Simulation summary

Formula  Space group  System  Method  Elastic strain energy [meV atom⁻¹]  Mean in-plane normal stress in the tension-positive convention [GPa]
MgO3Zn2  #8  under biaxial strain of -1.5% in the (001) plane  rigid-ion Morse (force field)  2.733  -2.496